DFT results

Sr<sub>2</sub>AlIn<sub>3</sub>S<sub>8</sub> (space group Pm)
functional: PBE+D3(BJ)
remark: doubtful: it includes the strain energy of another functional's geometry
alloy formation enthalpy from the Cccm parent compounds SrIn<sub>2</sub>S<sub>4</sub> and SrAl<sub>2</sub>S<sub>4</sub>: 8.225 meV atom⁻¹